Computed values

## In3GaTe2Se2 [#8], two-dimensional crystal, 2-layer stack
DFT (LDA) results
remark: doubtful
electron affinity: 4.68 eV

## FeTeSe [Pmn21], Mn substituting for Fe, 12.5% Mn
DFT-PBEsol results
net spin moment of the cell: 1 μB
largest spin moment on one atom: 1.720 μB